r2SCAN run on tetragonal Ti8Pb intermetallic (I4/mmm) (remark: the magnetic order is undecided) finished: magnetic moment per atom = 0.00 Bohr magnetons per atom
r2SCAN+rVV10 run on monoclinic Hg2WO4 (mercury tungsten oxide) (C2/c) finished: B0 = 71 GPa
r2SCAN run on orthorhombic ScPtAl intermetallic (Pnma) finished: mass density = 8.47 g/cm^3, energy above the convex hull of competing phases = -94 meV atom⁻¹, atomisation energy per atom = 5.67 eV/atom, total density of states (TDOS) at EF = 0.43 per eV per atom
r2SCAN run on HfNbSn (I4/mmm), (001) surface (remark: on (001), O next to Hf, H to Hf and Sn) finished: r²SCAN barrier height ΔE‡ for dissociating adsorbed H2O = 0.89 eV, activation barrier Ea for dissociative adsorption of H2O(g) calculated with the r2SCAN functional = 0.02 eV, transition-state energy ETS for dissociative adsorption of H2O (r²SCAN) = 0.023 eV
r2SCAN run on tetragonal WBe16Sn7Ge8As32 (P-4) finished: B0 = 73 GPa
r2SCAN+rVV10 run on orthorhombic LaGe (lanthanum germanide) (Cmcm) finished: heat of formation = -0.96 eV/atom
HSEsol run on Th2S3-type Ti2O3 (Pnma) finished: computed direct gap Eg^dir = 0.96 eV, mass density = 5.50 g/cm^3, energy above the convex hull of competing phases = 8 meV atom⁻¹; vs experimental value: Ti2O3 (corundum type, R-3c): density 4486 kg/m³
the study of doping limits (r2SCAN, against HSE06's band edges) run on orthorhombic Sm3SbO7 (Cmcm) finished: n-type Fermi-level limit below EC = 0.90 eV, Fermi-level limit for hole doping, measured upward from the top of the valence band = 0.98 eV
r2SCAN run on orthorhombic TiTcN2 (titanium technetium nitride) (Pmmn), neutral N monovacancy, N-rich chemical potentials finished: formation energy = 0.47 eV
the study of a defect in DD-RSH-CAM (with r2SCAN's lattice and size correction) run on monoclinic ordered In0.25Ga0.75N (Cm), substitutional Pd on the In site finished: donor level below the CBM (DD-RSH-CAM) = 1.60 eV, defect acceptor level above the VBM (DD-RSH-CAM) = 2.15 eV, distance of the deepest charge transition level from the closer band edge, calculated with DD-RSH-CAM = 0.85 eV
r2SCAN+U run on rhombohedral LaCr8Ti7F48 (lanthanum chromium titanium fluoride) (R-3) finished: modulus of rigidity (G) = 32 GPa, modulus of elasticity = 71 GPa
HSEsol run on YAl31Sb16P16 (C2) finished: computed energy band gap = 1.73 eV
r2SCAN run on cubic ordered Zr0.5Ti0.5Co2 (F-43m) finished: maximum local magnetic moment = 1.48 μ_B, magnetization = 0.60 T, spin polarization ratio at the Fermi energy (absolute value) = 8 %
r2SCAN run on trigonal CaAl2Ge2 (calcium aluminum germanide) (P-3m1), (10-11)-oriented surface finished: surface energy = 0.65 J m⁻²
RPBE run on monoclinic Ba3Ge2N2 (P2_1/m), (20-1)-oriented surface finished: E_ads of N2 (RPBE) = -0.30 eV
a search for surface states (r2SCAN+rVV10) run on monoclinic AgIrS2 (silver iridium sulfide) (P2_1/m), face: (0 0 1) finished: computed energy range of the band gap covered by surface states = 1.04 eV
r2SCAN run on rhombohedral Ta3C2 (tantalum carbide) (R-3m) finished: heat of formation = -0.71 eV/atom
r2SCAN+U run on tetragonal Ba24Mn7SiO40 (I-4m2) finished: mass density = 5.81 g/cm^3, energy above the convex hull of competing phases = 45 meV atom⁻¹
r2SCAN run on orthorhombic PbYCuS3 (lead yttrium copper sulfide) (Pnma) finished: mass density = 5.79 g/cm^3, energy above the convex hull of competing phases = -17 meV atom⁻¹, atomisation energy per atom = 4.58 eV/atom; vs experimental value: PbYCuS3 (orthorhombic): density 5.818 g/cm³ (calculated from lattice parameters, X-ray diffraction)
NEVPT2 run on tetragonal ordered Mg0.875Cd0.0625Zn0.0625O (P4/mmm) finished: E(³T_2) of Ni²⁺ = 1.164 eV, d–d excitation energy to the ³T_1(F) state of nickel(II) = 2.02 eV, E(³T_1(P)) of Ni²⁺ = 3.57 eV
the study of a defect (r2SCAN, against HSE06's band edges, with one trapped carrier's self-interaction removed) run on Lu3Ga5O12 garnet, Mg in an interstitial position finished: formation energy of the defect with the Fermi level at mid-gap, under growth conditions that favour it = 1.99 eV, ΔEf of the interstitial (EF at mid-gap, μ of the pure element) = -0.44 eV
r2SCAN, with a whole hole run on monoclinic Y5Ge2O12 (C2/m), element: O, hole: whole finished: O K-edge XANES first-peak cross section (full core hole) = 0.923 Mb
r2SCAN+rVV10 run on tetragonal Sn4SbTe3 (I4/mmm), (101)-oriented surface finished: surface energy = 0.42 J m⁻²
r2SCAN run on 2H-BaNiO3 (P6_3/mmc) finished: modulus of rigidity (G) = 29 GPa, modulus of elasticity = 80 GPa